monoclinic Sn$_{2}$SiGe$_{4}$C in Cm was studied in r2SCAN, where its average nearest-neighbor distance for silicon atoms equals 1.993 angstrom and its average nearest-neighbor distance for germanium atoms equals 2.349 angstrom.

Within r2SCAN, monoclinic SnSi$_{4}$Ge$_{2}$C in Pm is found to have an average nearest-neighbor distance for silicon atoms of 2.119 angstrom and an average nearest-neighbor distance for germanium atoms of 2.278 angstrom.